formula	symmetry	case	functional	remark	result
Bi2Mg2NaRb	#99	neutral Na vacancy (VNa), 24-site supercell	mBEEF	doubtful	net spin moment of the cell 0.330 μB; largest spin moment on one atom 0.028 μB
CuTiB	#63	-	DFT-LDA	-	density of states within about 0.4 eV of the Fermi level 0.327 states/eV per atom
InCd4Rh6Mn	#38	-	r2SCAN meta-GGA	-	mean distance from Cd to its 8 nearest neighbours 2.760 Å
Ni5GeS2	#139	-	r2SCAN meta-GGA	-	density of states within about 0.4 eV of the Fermi level 0.574 states/eV per atom
PbAt2	C2/m	Br substituting for At, 1 in 24	HSE06 hybrid DFT	doubtful: it includes the strain energy of another functional's geometry	substitution energy -0.08 eV
Pt8Fe	#139	-	DFT (PBEsol)	-	bulk modulus 277 GPa
NiTi3S6	#163	Co substitutional on Ni (CoNi), 1 in every 4 substituted	GFN1-xTB (tight binding)	-	density of states within about 0.4 eV of the Fermi level 1.906 states/eV per atom
BiGaNi2Hf2	#122	(010) facet, thickness t = 8.5 Å	r2SCAN meta-GGA	-	ionization potential 4.03 eV